{"compound": "Ga₂AlP₂As", "space_group": "Cm", "system": "-0.8% uniaxial strain along [100]", "method": "PET-OMAD-S (machine-learned potential)", "elastic strain energy [meV atom⁻¹]": 0.477, "uniaxial tensile stress (negative in compression) [GPa]": -0.892}
{"compound": "LaYV2O8", "space_group": "I-4", "system": "-3% biaxial strain in the (100) plane, other dimensions held", "method": "DFT-r2SCAN", "elastic strain energy [meV atom⁻¹]": 24.15, "⟨σ∥⟩ (tension positive) [GPa]": -10.95}